PtY$_{2}$As$_{2}$, film with its surfaces parallel to the (11$\bar{2}$0) planes, about 8 Å thick (on the ordered crystal's own axes), with Ni for the outermost Pt; HISS; CBM depth below vacuum: 3.30 eV
NiSe (nickel selenide) (R$\bar{3}$m, no. 166), ultrathin sheet, 1 layer; HSE06+D3(BJ) (remark: doubtful: it includes the strain energy of another functional's geometry); ΔE$_{f}$: -0.03 eV atom⁻¹
HgNa$_{2}$Se$_{2}$(110) slab (I4/mmm, no. 139), 9.0 Å film; r²SCAN; CBM depth below vacuum: 3.45 eV
PbTiSr$_{2}$O$_{6}$ (P2$_{1}$/c, no. 14), neutral oxygen vacancy ($\mathrm{V_{O}}$) (site 3 of 3), 40-atom cell, from the pure elements; GGA-PBEsol; formation energy E$_{f}$: 2.09 eV
Y3AuAl3Si2 (P-62m), (10-10) surface, 6.0 Å film; mBEEF (remark: doubtful: it includes the strain energy of another functional's geometry); surface energy per unit area: 1.07 J m⁻²
AlRaO$_{6}$I (P312, no. 149), neutral oxygen self-interstitial ($\mathrm{O_{i}}$), 27-atom cell; SCAN (remark: doubtful: the cell's symmetry or starting geometry may have kept it from a lower structure); cell spin magnetic moment: 2 μB; largest local spin magnetic moment μ$_{spin}$: 1.305 μB
PbCa$_{2}$Br$_{6}$(10$\bar{1}$0) slab (P$\bar{3}$1m, no. 162), 12.6 Å film; PBEsol+D3(BJ) (remark: doubtful: it includes the strain energy of another functional's geometry); surface energy per unit area: 0.49 J m⁻²
V$_{4}$C$_{3}$ (Cmmm, no. 65), neutral carbon self-interstitial ($\mathrm{C_{i}}$), 28-atom cell, C-rich; TM (remark: doubtful: it includes the strain energy of another functional's geometry); formation energy E$_{f}$: -0.85 eV
Pt$_{6}$Y$_{2}$Si(0001) slab (R$\bar{3}$m, no. 166), 5.8 Å film; AM05 (remark: doubtful: it includes the strain energy of another functional's geometry); surface energy per unit area: 1.20 J m⁻²
RuSrBa$_{2}$Sb$_{2}$O$_{6}$ (P$\bar{3}$m1, no. 164); MACE-MPA-0 (machine-learned potential); G$_{Hill}$: 15.81 GPa; polycrystalline Young's modulus (Hill): 43.94 GPa; elastic modulus C$_{11}$: 96.93 GPa; elastic modulus C$_{12}$: 54.17 GPa; elastic modulus C$_{13}$: 36.81 GPa; elastic modulus C$_{33}$: 149.8 GPa
LuPb2 (I4/mmm), (100) surface, 11.5 Å film; GGA-PBEsol; work function φ: 3.55 eV
Mg$_{5}$P$_{8}$ (C2/m, no. 12), calcium substitutional on magnesium ($\mathrm{Ca_{Mg}}$) (site 3 of 3), 1 in 10; DFT-LDA; calculated largest spacing between adjacent energy levels near the Fermi level: 0.371 eV; calculated HOMO-LUMO energy gap ΔE$_{HL}$: 0.371 eV
Ba$_{7}$Sb$_{4}$O (C2/m, no. 12); DD-RSH-CAM; calculated largest spacing between adjacent energy levels near the Fermi level: 1.805 eV; calculated HOMO-LUMO energy gap ΔE$_{HL}$: 1.805 eV
Rh3GeBi2 (Cmc21), (100) surface, 11.6 Å film; HSE; calculated electronic band gap: 0.00 eV
BaPd2Al3 (P6/mmm), Cu substituting for Pd, 1 in 12; HISS; DOS within ~0.4 eV of E$_{F}$: 0.495 states/eV per atom
Ca2PbI6 (P-31m); MACE-MPA-0+D3(BJ) (machine-learned potential); bulk modulus: 12 GPa
TiCd$_{2}$O$_{4}$ (P4$_{3}$22, no. 95); r²SCAN; ΔE$_{f}$: -2.17 eV atom⁻¹
Zr2TiN (P63/mmc), (11-20) surface, 7.9 Å film; r²SCAN; DOS within ~0.2 eV of E$_{F}$: 0.880 states/eV per atom
Pt$_{2}$La$_{2}$Ge$_{3}$ (P2$_{1}$/m, no. 11), calcium substitutional on lanthanum ($\mathrm{Ca_{La}}$) (9-fold site), 1 in 8; HSE12s; DOS within ~0.4 eV of E$_{F}$: 0.301 states/eV per atom
Au$_{4}$YLa(110) slab (P4/mmm, no. 123), 10.6 Å film; r2SCAN+rVV10; work function φ: 3.38 eV
SnGa$_{3}$Pd$_{4}$Ca$_{2}$ (P$\bar{4}$m2, no. 115), neutral gallium vacancy ($\mathrm{V_{Ga}}$) (4-fold site), 30-atom cell, from the pure elements; GAM (remark: doubtful: it includes the strain energy of another functional's geometry); formation energy E$_{f}$: 1.04 eV
Bi$_{2}$RuZr$_{6}$ (P31m, no. 157), scandium substitutional on zirconium ($\mathrm{Sc_{Zr}}$) (13-fold site), 1 in 18; PET-OMAD-S (machine-learned potential); ΔE$_{sub}$: -0.24 eV
15R-zinc sulphide (R3m, no. 160), carbon substitutional on sulfur ($\mathrm{C_{S}}$) (site 4 of 5), 20% C; DFT-LDA; cell spin magnetic moment: 0.000 μB; largest local spin magnetic moment μ$_{spin}$: 0.000 μB
TaHfVO$_{6}$ (P4$_{2}$nm, no. 102); HSE; magnetization M: 0.22 μB per atom